Calculated properties

Task: estimate the DFT (PBEsol) result for a (100)-oriented surface of Nb2ScSi2 (space group P4/mbm) (t_film = 6.9 Å).
Answer: E_vac − E_F 3.98 eV

Q: What does HSE12 give for a (11-20)-oriented surface of CuRh3 (space group P-6m2) (t_film = 5.3 Å)?
A: The E_vac − E_F is 4.35 eV.

Task: estimate the DFT (PBEsol) result for a (001)-oriented surface of In4La3Mg2 (space group C2/m) (t_film = 17.2 Å).
Answer: E_vac − E_F 3.41 eV

Q: What does DFT (PBEsol) give for the (11-20) surface of FeCu2Al4 (space group R-3m) (10.2 Å film)?
A: The E_vac − E_F is 4.65 eV.

Q: What does HSE06 hybrid DFT give for a (101)-oriented surface of Ga2ZrSc2 (space group P4/mbm) (t_film = 12.3 Å)?
A: The E_vac − E_F is 3.43 eV.

Task: estimate the r2SCAN meta-GGA result for a (001)-oriented surface of Sc5S2 (space group C2/c) (t_film = 9.3 Å).
Answer: E_vac − E_F 3.38 eV

Q: What does r2SCAN meta-GGA give for a (110)-oriented surface of SnFeRuZr (space group F-43m) (t_film = 8.9 Å)?
A: The E_vac − E_F is 4.15 eV.

Task: estimate the HSEsol result for the (110) surface of SrLa4Se5 (space group I4/mmm) (9.1 Å film).
Answer: E_vac − E_F 2.25 eV

Q: What does HSE06 hybrid DFT give for a (010)-oriented surface of Mo2NbTa (space group Cmm2) (t_film = 11.4 Å)?
A: The E_vac − E_F is 4.69 eV.

Task: estimate the DFT (PBEsol) result for a (001)-oriented surface of CrB-type manganese monoboride (t_film = 8.8 Å).
Answer: E_vac − E_F 4.63 eV

Task: estimate the DFT (PBEsol) result for a (100)-oriented surface of NbTa2 (space group I4/mmm) (t_film = 11.5 Å).
Answer: E_vac − E_F 3.79 eV

Task: estimate the HSE06 hybrid DFT result for S incorporated on the Br sublattice (SBr) (next to 3 Na and 3 Sn) in a sheet of sodium tin bromide (NaSnBr3) (1 of 12 replaced) (remark: doubtful).
Answer: E_vac − E_F 6.05 eV

Q: What does DFT (PBEsol) give for a (100) film of InZrSc (ca. 8 Å thick, outermost indium exchanged for thallium)?
A: The E_vac − E_F is 3.18 eV.

Task: estimate the DFT (PBEsol) result for a (110)-oriented surface of AlCuAg2 (space group P4mm) (t_film = 8.5 Å).
Answer: E_vac − E_F 4.53 eV

Q: What does r2SCAN meta-GGA give for a (100)-oriented surface of Bi4Ni (space group P4/nbm) (t_film = 6.5 Å)?
A: The E_vac − E_F is 3.94 eV.

Q: What does HSE12s give for a (001)-oriented surface of NbTa10 (space group C2/m) (t_film = 21.3 Å)?
A: The E_vac − E_F is 3.72 eV.

Task: estimate the DFT-LDA result for a (10-10)-oriented surface of Ga3FeMg2 (space group P6_3/mmc) (t_film = 13.5 Å).
Answer: E_vac − E_F 3.70 eV

Task: estimate the DFT-LDA result for a neutral missing Tl atom (VTl) in a sheet of TlRuOCl4 (28-atom supercell).
Answer: E_vac − E_F 6.79 eV

Task: estimate the DFT-LDA result for a (010)-oriented surface of RuTa5 (space group Cmmm) (t_film = 6.8 Å).
Answer: E_vac − E_F 4.68 eV

Q: What does r2SCAN meta-GGA give for a (010)-oriented surface of Al6Cu5Rh (space group Cmmm) (t_film = 6.3 Å) (remark: doubtful)?
A: The E_vac − E_F is 4.67 eV.

Q: What does MVS give for the (101) surface of Ti4RuPd (space group P4/mmm) (5.8 Å film)?
A: The E_vac − E_F is 3.32 eV.

Task: estimate the r²SCAN+D3(BJ)-ATM result for a (100)-oriented surface of Sc2MgGe2 (space group P4/mbm) (t_film = 13.9 Å).
Answer: E_vac − E_F 3.29 eV

Q: What does r2SCAN meta-GGA give for a (101)-oriented surface of Ga4Mn2Sc (space group I4/mmm) (t_film = 4.0 Å)?
A: The E_vac − E_F is 4.57 eV.

Experimentally, Tb2O3 (Ia-3) has a work function of 2.1 eV (apparent (Richardson) work function, thermionic emission).
Task: estimate the rMS-RPBEl result for a (0001)-oriented surface of hexagonal terbium(III) oxide (t_film = 5.8 Å).
Answer: E_vac − E_F 3.60 eV

Q: What does DFT (PBEsol) give for a (010)-oriented surface of CuAg5 (space group Amm2) (t_film = 4.2 Å)?
A: The E_vac − E_F is 4.42 eV.

Task: estimate the DFT-LDA result for a (010)-oriented surface of Au2Ca2Ba (space group Cmc2_1) (t_film = 14.6 Å).
Answer: E_vac − E_F 2.90 eV

Q: What does AM05 give for the (100) surface of TaRuRhGa (space group I-4m2) (10.3 Å film)?
A: The E_vac − E_F is 4.31 eV.

Q: What does MGGAC give for a (110) film of PtRhMnMg (ca. 9 Å thick, outermost magnesium exchanged for cadmium)?
A: The E_vac − E_F is 4.49 eV.

Q: What does DFT-LDA give for a (11-20)-oriented surface of CuAuBa2 (space group R3m) (t_film = 11.4 Å)?
A: The E_vac − E_F is 2.83 eV.

Task: estimate the r2SCAN meta-GGA result for the (10-10) surface of Sc2BiSe (space group R-3m) (5.7 Å film).
Answer: E_vac − E_F 3.60 eV

Q: What does DFT (PBEsol) give for a (110) film of Pt2YMg (ca. 7 Å thick, outermost magnesium exchanged for aluminum) (remark: doubtful)?
A: The E_vac − E_F is 3.77 eV.

Q: What does HISS give for the (101) surface of Y2RhAl4Ge2 (space group I4/mmm) (8.1 Å film)?
A: The E_vac − E_F is 4.03 eV.